Calculated properties

crystal	system	method	remark	EB(F 1s) (adsorbate-free surface E_vac = 0, calibrated to one experimental line) [eV]
hydroxylated monoclinic HfO2(001), with 7.6 bridging OH per nm²	F atom (in C4HF6; bonded to C; F-C 1.30 Å; one of 2 alike) of reacted hexafluorobutadiene (turned into C4HF6 (with H from the slab, on Hf and O)), coverage 0.95 per nm²	PBEsol ΔSCF on r²SCAN+rVV10 geometries	its lab check passed, but had no case like this; other products may be lower	694.08